DFT results

When IrSbSe4 (C2/m, monoclinic) is calculated with HSE, the calculated band gap E_g is 0.98 eV.
We ran AMSET without the carriers' screening of phonons (r2SCAN's bands fitted to HSE06's, with spin-orbit coupling) on AlThSbO6 (P312) and found that its AMSET-calculated electron mobility μ_e at 900 K is 4 cm²/Vs, its n-type PF_max at 900 K calculated with AMSET is 1.5 μW/(cm K²), its Seebeck coefficient calculated with AMSET at 900 K and an electron concentration of 10¹⁹ cm⁻³ is -339 μV/K, its ZT at optimal n-type doping (T = 900 K, assumed κ_L) is 0.12, its AMSET-calculated n-type mobility at 900 K along the axis with the second-highest mobility is 4 cm²/Vs and its 1/τ_POP (electrons, pure crystal, 900 K) is 602.6 per ps.
When YCo9Si2 (I4_1/amd, tetragonal) is calculated with time-dependent r2SCAN, the energy loss at the strongest EEL peak by time-dependent density functional theory is 21.6 eV.
We ran HSE on In4AsP3 (P-43m, cubic) and found that its calculated minimum vertical gap between the valence and conduction bands is 1.09 eV, its calculated E_gap with SO coupling is 1.03 eV, its density is 4.94 g/cc and its ΔE vs. competing phases is 5 meV atom⁻¹.
When InTa7O19 (P-6c2, hexagonal) is calculated with HSE, the calculated band gap E_g is 3.70 eV.
When a (110)-oriented surface of VFe2AlB4 (Pmmm, orthorhombic) is calculated with r²SCAN, the surface energy γ is 2.39 J/m^2.
We ran HSE06 with spin-orbit coupling on ZnBeO2 (I-42d, tetragonal) and found that its signed inversion gap at the HSE06 level (positive if normal, negative if inverted) is 4.55 eV, its energy gap E_g from HSE06 with spin-orbit interaction is 4.55 eV and its topological gap (HSE06) is 0.00 eV.
We ran r²SCAN on Ga2AlN3 (Cmc2_1, orthorhombic) and found that its IR intensity of the strongest mode is 1595 km/mol per formula unit, its total IR intensity per unit volume is 85.56 km/mol per Å³, its strength of the most intense infrared absorption line normalised to the summed strength of all lines is 28 % and its ω_max(Γ) without LO-TO splitting is 718 cm^-1.